Calculated properties

Formula; System; Functional; Remark; Result
amorphous InGaZnO4 (cooled at 270 K/ps); "O atom (bonded to 1 In and 2 Ga; 3.91 Å from the defect) at an O vacancy holding two H (charge +2; as one H on metal and a hydroxyl; the missing O was bonded to 3 Zn; nearest metals Zn at 1.8 Å, Zn at 2.2 Å, Zn at 2.5 Å, Zn at 3.2 Å and In at 3.7 Å)"; r2SCAN; "such values missed their lab check; a learned potential made the glass"; "quadrupole coupling C_Q of ¹⁷O 4.64 MHz; field-gradient asymmetry η 0.49"
Ga2O3 (amorphous); "O atom (of a hydroxyl; neighbours Ga at 1.97 Å (which has 5 O), Ga at 2.14 Å (5 O), Ga at 2.16 Å (4 O); H at 1.001 Å; 1.0 Å from the defect) at interstitial H (charge -1; as a hydroxyl; nearest metals Ga at 2.6 Å, Ga at 2.6 Å, Ga at 2.8 Å, Ga at 2.8 Å and Ga at 2.9 Å)"; r2SCAN; "such values missed their lab check; a learned potential made the glass; metals trap two of the electrons, and in HSE06 such forms are almost never as stable as charge +1; the sign means little, as η is near 1"; "quadrupole coupling C_Q of ¹⁷O 3.79 MHz; field-gradient asymmetry η 0.99"
amorphous Ga-Zn-O with Ga:Zn = 1:5; O atom (bonded to 4 Zn at 1.93 to 2.02 Å), no defects, quench #1; r2SCAN with semicore states; "such values missed their lab check; a learned potential made the glass"; quadrupole coupling C_Q of ¹⁷O 1.67 MHz
amorphous In-Ga-O with In:Ga = 1:2; "O atom (bonded to 2 In and 1 Ga; 2.57 Å from the defect) at an O vacancy holding one H (charge +1; as H on metal; the missing O was bonded to 4 In; nearest metals In at 2.1 Å, In at 2.2 Å, In at 2.3 Å, Ga at 3.3 Å and In at 3.6 Å)"; LAK on r2SCAN geometries; "such values missed their lab check; a learned potential made the glass"; quadrupole coupling C_Q of ¹⁷O 3.75 MHz
amorphous Ga-Zn-O with Ga:Zn = 1:1; O atom (bonded to 4 Zn at 1.90 to 2.08 Å), no defects, quench #1; r2SCAN with semicore states; "such values missed their lab check; a learned potential made the glass"; quadrupole coupling C_Q of ¹⁷O 1.70 MHz
amorphous In-Ga-Zn oxide (In:Ga:Zn = 1:2:1); "O atom (bonded to 2 In, 1 Ga and 1 Zn; 2.93 Å from the defect) at an O vacancy (charge 0; the missing O was bonded to 1 In, 1 Ga and 1 Zn; nearest metals Ga at 1.6 Å, Zn at 1.8 Å, In at 2.0 Å, Zn at 3.4 Å and Ga at 3.5 Å)"; LAK on r2SCAN geometries; "such values missed their lab check; a learned potential made the glass"; quadrupole coupling C_Q of ¹⁷O -2.50 MHz
amorphous Ga-Zn-O with Ga:Zn = 1:2; "O atom (bonded to 2 Ga and 2 Zn; 3.26 Å from the defect) at an O vacancy holding two H (charge +2; as one H on metal and a hydroxyl; the missing O was bonded to 1 Ga and 3 Zn; nearest metals Ga at 1.9 Å, Zn at 1.9 Å, Zn at 2.1 Å, Zn at 2.8 Å and Zn at 3.3 Å)"; HSE06 on r2SCAN geometries; "such values missed their lab check; a learned potential made the glass"; quadrupole coupling C_Q of ¹⁷O 1.99 MHz
a-In–Ga–Zn–O with cation ratio In:Ga:Zn = 1:1:2; "O atom (bonded to 2 In and 2 Zn; 3.90 Å from the defect) at an O vacancy holding two H (charge +2; as one H on metal and a hydroxyl; the missing O was bonded to 3 In and 1 Zn; nearest metals Zn at 1.9 Å, In at 2.0 Å, In at 2.3 Å, In at 2.9 Å and Zn at 3.7 Å)"; r2SCAN; "such values missed their lab check; a learned potential made the glass; the sign means little, as η is near 1"; "quadrupole coupling C_Q of ¹⁷O -1.99 MHz; field-gradient asymmetry η 0.97"
a-In–Ga–Zn–O with cation ratio In:Ga:Zn = 1:3:2; "O atom (bonded to 1 In and 2 Ga; 3.53 Å from the defect) at an O vacancy (charge 0; the missing O was bonded to 1 In, 1 Ga and 1 Zn; nearest metals Ga at 1.4 Å, Zn at 1.6 Å, In at 2.4 Å, Ga at 3.1 Å and In at 3.4 Å)"; r2SCAN; "such values missed their lab check; a learned potential made the glass"; "quadrupole coupling C_Q of ¹⁷O 4.99 MHz; field-gradient asymmetry η 0.32"
a-In–Ga–Zn–O with cation ratio In:Ga:Zn = 3:1:2; "O atom (bonded to 3 In and 1 Zn; 3.76 Å from the defect) at an O vacancy holding one H (charge +1; as H on metal; the missing O was bonded to 2 In and 1 Ga; nearest metals Ga at 1.8 Å, In at 2.2 Å, In at 2.4 Å, Ga at 3.4 Å and Zn at 3.5 Å)"; r2SCAN; "such values missed their lab check; a learned potential made the glass; the sign means little, as η is near 1"; "quadrupole coupling C_Q of ¹⁷O -1.59 MHz; field-gradient asymmetry η 0.90"
amorphous In-Ga-O with In:Ga = 1:5; "O atom (bonded to 2 In and 1 Ga; 3.40 Å from the defect) at an O vacancy holding two H (charge 0; as two H on metals; the missing O was bonded to 1 In and 3 Ga; nearest metals Ga at 2.1 Å, Ga at 2.1 Å, In at 2.3 Å, Ga at 2.8 Å and In at 3.5 Å)"; LAK on r2SCAN geometries; "such values missed their lab check; a learned potential made the glass"; quadrupole coupling C_Q of ¹⁷O 5.15 MHz
amorphous In-Zn-O with In:Zn = 1:3; O atom (bonded to 2 In and 2 Zn at 1.90 to 2.19 Å), no defects, quench #2; HSE06 on r2SCAN geometries; "such values missed their lab check; a learned potential made the glass"; quadrupole coupling C_Q of ¹⁷O 2.57 MHz
a-In–Ga–Zn–O with cation ratio In:Ga:Zn = 2:1:3; "O atom (bonded to 2 In and 2 Zn; 2.38 Å from the defect) at an O vacancy (charge 0; the missing O was bonded to 2 In and 2 Zn; nearest metals Zn at 1.6 Å, In at 1.7 Å, In at 2.4 Å, Zn at 2.4 Å and Zn at 3.7 Å)"; HSE06 on r2SCAN geometries; "such values missed their lab check; a learned potential made the glass"; quadrupole coupling C_Q of ¹⁷O 2.59 MHz
amorphous In-Ga-O with In:Ga = 1:1; "O atom (neighbours Ga at 2.01 Å (which has 5 O), In at 2.19 Å (5 O), In at 2.21 Å (6 O), Ga at 2.31 Å (4 O); 2.3 Å from the defect) at an O vacancy holding one H (charge +1; as H on metal; the missing O was bonded to 3 In and 1 Ga; nearest metals Ga at 1.8 Å, In at 2.3 Å, In at 2.4 Å, Ga at 3.2 Å and In at 3.3 Å)"; LAK on r2SCAN geometries; "such values missed their lab check; a learned potential made the glass"; "quadrupole coupling C_Q of ¹⁷O 3.11 MHz; field-gradient asymmetry η 0.78"
a-In–Ga–Zn–O with cation ratio In:Ga:Zn = 4:2:3; O atom (bonded to 1 Ga and 3 Zn at 1.90 to 2.09 Å), no defects, quench #6; HSE06 on r2SCAN geometries; "such values missed their lab check; a learned potential made the glass; the sign means little, as η is near 1"; quadrupole coupling C_Q of ¹⁷O -2.26 MHz
a-In–Ga–Zn–O with cation ratio In:Ga:Zn = 2:3:1; O atom (bonded to 1 In, 1 Ga and 2 Zn at 1.88 to 2.28 Å), no defects, quench #1; r2SCAN with semicore states; "such values missed their lab check; a learned potential made the glass"; quadrupole coupling C_Q of ¹⁷O 4.28 MHz
amorphous In-Ga-Zn oxide (In:Ga:Zn = 4:1:1); O atom (bonded to 2 In and 1 Ga at 1.86 to 2.13 Å), defect-free, quenched sample 1; HSE06 on r2SCAN geometries; "such values missed their lab check; a learned potential made the glass"; quadrupole coupling C_Q of ¹⁷O 3.48 MHz
amorphous In-Ga-Zn oxide (In:Ga:Zn = 2:2:1); O atom (bonded to 2 In and 1 Ga at 1.92 to 2.17 Å), defect-free, quenched sample 6; HSE06 on r2SCAN geometries; "such values missed their lab check; a learned potential made the glass"; quadrupole coupling C_Q of ¹⁷O 5.04 MHz
amorphous In-Zn-O with In:Zn = 1:1; O atom (bonded to 1 In and 2 Zn at 1.92 to 2.05 Å), no defects, quench #2; r2SCAN; "such values missed their lab check; a learned potential made the glass"; "quadrupole coupling C_Q of ¹⁷O 5.77 MHz; field-gradient asymmetry η 0.09"
a-In–Ga–Zn–O with cation ratio In:Ga:Zn = 2:1:1; "O atom (neighbours Ga at 1.87 Å (which has 3 O), Zn at 2.02 Å (4 O), In at 2.22 Å (5 O), In at 2.31 Å (6 O); 2.91 Å from the defect) at interstitial H (charge -1; as H on metal; nearest metals Ga at 1.5 Å, In at 2.3 Å, In at 2.9 Å, In at 3.1 Å and In at 3.3 Å)"; r2SCAN; "such values missed their lab check; a learned potential made the glass; usually not the lowest form at this charge; includes a lasting rearrangement of the glass"; "quadrupole coupling C_Q of ¹⁷O -3.15 MHz; field-gradient asymmetry η 0.35"
amorphous In-Ga-O with In:Ga = 3:1; O atom (bonded to 2 In and 2 Ga at 1.92 to 2.61 Å), no defects, quench #4; r2SCAN with semicore states; "such values missed their lab check; a learned potential made the glass"; quadrupole coupling C_Q of ¹⁷O -2.12 MHz
a-In–Ga–Zn–O with cation ratio In:Ga:Zn = 1:1:4; "O atom (bonded to 2 In and 2 Zn; 2.39 Å from the defect) at an O vacancy holding one H (charge -1; as H on metal; the missing O was bonded to 1 In and 3 Zn; nearest metals Ga at 1.5 Å, In at 1.8 Å, Zn at 2.5 Å, Zn at 2.6 Å and Zn at 3.3 Å)"; r2SCAN; "such values missed their lab check; a learned potential made the glass; metals trap two of the electrons, and in HSE06 such forms are almost never as stable as charge +1"; "quadrupole coupling C_Q of ¹⁷O -3.67 MHz; field-gradient asymmetry η 0.51"
amorphous In-Zn-O with In:Zn = 5:1; O atom (bonded to 3 In and 1 Zn at 2.01 to 2.35 Å), no defects, quench #1; HSE06 on r2SCAN geometries; "such values missed their lab check; a learned potential made the glass"; quadrupole coupling C_Q of ¹⁷O -2.01 MHz
a-In–Ga–Zn–O with cation ratio In:Ga:Zn = 3:1:1; "O atom (bonded to 4 In; 3.08 Å from the defect) at interstitial H (charge +1; as a hydroxyl; nearest metals In at 2.6 Å, In at 2.7 Å, Zn at 2.9 Å, In at 2.9 Å and In at 3.1 Å)"; HSE06 on r2SCAN geometries; "such values missed their lab check; a learned potential made the glass"; quadrupole coupling C_Q of ¹⁷O -2.84 MHz